First-principles data

Task: estimate the r2SCAN result for Cs$_{2}$SrSn$_{4}$ (P2$_{1}$/m, #11).
Answer: density ρ 4.57 g/cc, energy above the convex hull of competing phases 11 meV atom⁻¹ and cohesive energy 2.80 eV atom⁻¹

Task: estimate the r2SCAN result for CaZrCoSi (P4/nmm, #129).
Answer: ΔH$_{f}$ -0.5 eV atom⁻¹

Q: What does HSEsol give for AgI (P3m1, #156)?
A: The calculated band-gap energy is 1.4 eV.
As measured, AgI (cubic) has a band gap of 2.8 eV.

Task: estimate the r²SCAN+rVV10 result for CoO(OH) (P3m1) (no spin).
Answer: ΔH$_{f}$ -1.2 eV atom⁻¹

Q: What does r2SCAN give for PbC$_{6}$ClF (P1, #1)?
A: The total magnetic moment per atom is 0.0 μ_B/atom.

Q: What does PBE give for EuBeSbH (P4/nmm)?
A: The maximum local moment m$_{max}$ is 6.56 μ_B, the μ$_{0M}$ is 1.12 T, the magnitude of the spin polarization at the Fermi level is 68 % and the energy of the lowest non-ferromagnetic order relative to the ferromagnetic state is 4 meV per magnetic atom.

Q: What does r²SCAN+D4 give for Hg$_{3}$PtO$_{2}$Br$_{2}$ (C2/c, #15)?
A: The ΔH$_{f}$ is -0.4 eV atom⁻¹.

Q: What does r²SCAN+rVV10 give for Mg$_{4}$TeSe$_{2}$S (I$\bar{4}$2m, #121)?
A: The ΔH$_{f}$ is -1.4 eV atom⁻¹.

Task: estimate the r2SCAN result for Ba$_{2}$MnIF$_{5}$ (P2$_{1}$/m, #11).
Answer: maximum local moment m$_{max}$ 4.13 μ_B, μ$_{0M}$ 0.00 T and energy of the lowest non-ferromagnetic order relative to the ferromagnetic state -13 meV per magnetic atom

Task: estimate the r2SCAN result for CaThH$_{6}$ (R$\bar{3}$m, #166).
Answer: volume per atom 10 A^3/atom

Task: estimate the r2SCAN result for ScOF (I4$_{1}$md, #109).
Answer: total magnetic moment per atom 0.0 μ_B/atom

Q: What does G0W0 with the Bethe-Salpeter equation (from r²SCAN) give for BaB4O7 (Pmn21)?
A: The lowest G₀W₀-BSE excitation energy at Q = 0 is 9.42 eV and the calculated binding energy of the exciton associated with the optical gap is 1.11 eV.

Task: estimate the r²SCAN+rVV10 result for Pr2BC (C2/m) (remark: 4f levels left out).
Answer: calculated band-gap energy 0.0 eV

Task: estimate the PBE result for Ti$_{3}$Fe$_{3}$BeSi$_{2}$ (P$\bar{6}$2m, #189).
Answer: volume per atom 12 A^3/atom

Q: What does HSE06 give for Ca$_{4}$MgHgP$_{4}$ (Cm, #8)?
A: The total magnetic moment per atom is 0.0 μ_B/atom.

Q: What does r²SCAN+U give for KCrPO4 (Pmn21)?
A: The ΔH$_{f}$ is -2.4 eV atom⁻¹.